DFT results

r2SCAN+rVV10 run on Y₂PtSe₄ [P4₂/mnm] finished: mass density = 6.19 g/cm^3, energy above the lowest-energy combination of other phases = 55 meV atom⁻¹, E_coh = 5.28 eV atom⁻¹
r2SCAN run on BaAu₂NbS₄ [P1] finished: mass density = 6.46 g/cm^3, energy above the lowest-energy combination of other phases = 44 meV atom⁻¹, E_coh = 4.50 eV atom⁻¹, density of states at the Fermi energy = 0.12 per eV per atom